Computed values

Task: estimate the r2SCAN+rVV10 result for zinc-blende-type GaN alloyed with Be and Ti at cation fractions of 12.5% and 12.5%, respectively (stress-free, one quasi-random Ga36Be6Ti6N48 cell) (remark: not checked against measurements).
Answer: energy difference from the wurtzite phase, E − E$_{wurtzite}$ -2.5 meV per formula unit

Q: What does DFT (r2SCAN) give for zinc-blende-type AlN alloyed with Be and Si at cation fractions of 4.17% and 4.17%, respectively (stress-free, one quasi-random Al44Be2Si2N48 cell) (remark: not checked against measurements)?
A: The energy difference from the wurtzite phase, E − E$_{wurtzite}$ is 52.0 meV per formula unit.

Task: estimate the r2SCAN+rVV10 result for Ca/Sn co-doped rocksalt GaN with 16.7% Ca and 16.7% Sn on the cation sites (stress-free, one quasi-random Ga32Ca8Sn8N48 cell) (remark: this method missed its lab check).
Answer: energy difference from the wurtzite phase, E − E$_{wurtzite}$ 453.3 meV per formula unit

Task: estimate the DFT (r2SCAN) result for planar-constrained hexagonal h-BeO with 8.33% of the cations replaced by Zn (stress-free, one quasi-random Be44Zn4O48 cell) (remark: not checked against measurements).
Answer: energy difference from the wurtzite phase, E − E$_{wurtzite}$ 251.9 meV per formula unit